Computed values

compound	symmetry	case	method	remark	theoretical Eg [eV]
Li2HgSiSSe3	Cm	-	HSE06 hybrid DFT	-	2.30
MgNiSn2O6	R3	no spin	r2SCAN meta-GGA	-	0.00
BWO	C2/m	-4.5% uniaxial strain along [010], other dimensions held	GW (G0W0 from r2SCAN)	-	3.15
Sr2LuInTe4	P2/m	-	B1WC	-	0.60
La2CoSn	Pnma	-	HSE12s	-	0.00
tetrafluoromethane phase II	-	at 3 GPa	DFT-LDA	-	12.08
Ca2AlNbO6	Fm-3m	-	r2SCAN meta-GGA	-	3.47
C18H12N4	P-1	+3% biaxial strain in the (001) plane, other dimensions held	HSE06+D3	-	2.45
Nb2Re2S7Te	Pm	+1.5% uniaxial strain along [010], other dimensions held	HSE06+D3	-	0.95
VMnFeGa	F-43m	+2.4% uniaxial strain along [111]	MS-B86bl	doubtful	0.00
Lu2AsTe	P63/mmc	on the lattice of Sc2AsTe	HSE12	-	0.00
C3H3BrN2O3	P21/m	+1% biaxial strain in the (100) plane	DFT-LDA	-	3.15